Calculated properties

| compound | symmetry | system | functional | remark | mean outward displacement of first-shell atoms from the defect site [Å] | largest displacement of a host atom [Å] |
|---|---|---|---|---|---|---|
| MgH2MoO5 | P-1, #2 | neutral vacant Mg site (Va_Mg), 36 atoms/cell | DFT (PBEsol) | - | 0.001 | 1.980 |
| CrZr4N5 | Immm, #71 | neutral vacant Zr site (Va_Zr) (site 2 of 2), 30 atoms/cell | DFT (PBEsol) | - | 0.072 | 0.163 |
| Ti2Hf2CN3 | R3m, #160 | neutral vacant C site (Va_C), 32 atoms/cell | DFT (PBEsol) | - | 0.077 | 0.108 |
| Sn2CuAu | R3, #146 | neutral vacant Cu site (Va_Cu) (site 1 of 3), 24 atoms/cell | DFT (PBE) | - | -0.056 | 0.072 |
| ZrSnC2 | P3m1 | neutral Zr vacancy (site 3 of 4), 48-atom cell | DFT (PBE) | - | 0.390 | 0.841 |
| ilmenite-type NbLiO3 | R-3, #148 | neutral Nb-on-Li antisite (Nb_Li), 40 atoms/cell | DFT (PBEsol) | - | -0.089 | 0.229 |
| PdGa2Al2Ge | R3m | neutral Ga-on-Al antisite (10-fold site), 24-atom cell | DFT (PBEsol) | - | 0.007 | 0.029 |
| SrBaF4 | Pmn21, #31 | neutral vacant F site (Va_F) (next to 1 Ba and 2 Sr), 24 atoms/cell | DFT (PBE) | - | 0.051 | 0.077 |
| NbTiGe4 | F222, #22 | neutral vacant Nb site (Va_Nb), 36 atoms/cell | DFT (r2SCAN) | - | -0.068 | 0.184 |
| TiTaAgAl3 | Amm2 | neutral Ta vacancy, 36-atom cell | DFT (PBE) | - | -0.055 | 0.134 |
| Mo3WN4 | P-6m2, #187 | neutral Mo-on-W antisite (Mo_W), 32 atoms/cell | DFT (PBE) | - | 0.016 | 0.016 |
| SnSb2Te4 | R-3m, #166 | neutral Te-on-Sn antisite (Te_Sn), 28 atoms/cell | r2SCAN+rVV10 | - | 0.056 | 0.158 |
| Al2GaLi3O6 | C2/m, #12 | neutral vacant O site (Va_O) (next to 1 Al, 2 Ga and 3 Li), 36 atoms/cell | DFT (PBEsol) | - | 0.022 | 0.178 |
| SiGe | P1, #1 | neutral vacant Si site (Va_Si) (site 3 of 6), 24 atoms/cell | DFT (PBE) | doubtful: the cell, or its vacuum, may be too small for this result | 0.216 | 0.875 |
| ThSbSe | P4/nmm, #129 | neutral vacant Sb site (Va_Sb), 24 atoms/cell | DFT (r2SCAN) | - | -0.082 | 0.201 |
| Zn2Cd3MgS6 | P3m1, #156 | neutral vacant Zn site (Va_Zn) (site 2 of 2), 36 atoms/cell | DFT (PBE) | - | 0.116 | 0.240 |
| Ga4InP3As2 | Cm, #8 | neutral vacant Ga site (Va_Ga) (site 3 of 4), 30 atoms/cell | DFT (PBE) | - | -0.254 | 0.283 |
| FeBi2ScO6 | R3, #146 | neutral Fe-on-Bi antisite (Fe_Bi) (site 2 of 2), 30 atoms/cell | DFT (PBEsol) | not the ground state | -0.194 | 0.327 |
| Ti2SO | Imm2 | neutral S vacancy, 32-atom cell | DFT (PBEsol) | - | -0.077 | 0.156 |
| Si2CGe | P3m1, #156 | neutral vacant C site (Va_C), 36 atoms/cell | DFT (PBE) | - | -0.253 | 1.579 |
| SnGeO4 | P2/c, #13 | neutral vacant Sn site (Va_Sn), 24 atoms/cell | DFT (r2SCAN) | - | 0.025 | 0.186 |
| KLaTi2O6 | Cm | neutral Ti vacancy (site 2 of 2), 30-atom cell | DFT (PBE) | - | 0.149 | 0.330 |
| Pd4SrBaAs4 | C2/m, #12 | neutral vacant As site (Va_As) (site 1 of 2), 30 atoms/cell | DFT (PBE) | - | 0.423 | 0.586 |
| Al7P6As | Cm | neutral Al vacancy (site 3 of 7), 42-atom cell | DFT (PBEsol) | - | -0.162 | 0.213 |
| HgCd5Te6 | P3m1, #156 | neutral Te-on-Cd antisite (Te_Cd) (site 5 of 5), 36 atoms/cell | DFT-LDA | - | 0.173 | 0.379 |
| MgO | Fm-3m | neutral O vacancy, 54-atom cell | DFT (PBE) | - | 0.012 | 0.012 |
| Cu3Ge | P-6m2 | neutral Cu vacancy (next to 12 Cu), 36-atom cell | DFT (PBEsol) | - | -0.020 | 0.063 |
| Al7GaP8 | R3m, #160 | neutral vacant P site (Va_P) (site 3 of 8), 48 atoms/cell | DFT (PBEsol) | - | -0.236 | 0.400 |
| AlGaAsSb | P3m1, #156 | neutral As-on-Sb antisite (As_Sb), 36 atoms/cell | DFT (PBEsol) | - | -0.127 | 0.145 |
| MoWS3Te | P3m1, #156 | neutral vacant S site (Va_S) (site 6 of 6), 48 atoms/cell | PBE+D3(BJ) | - | -0.017 | 0.054 |
| ZnO | F-43m, #216 | neutral vacant Zn site (Va_Zn), 32 atoms/cell | DFT (PBE) | - | 0.223 | 0.223 |
| AuAgTi6 | Fm-3m, #225 | neutral vacant Ag site (Va_Ag), 32 atoms/cell | DFT (PBE) | - | -0.045 | 0.045 |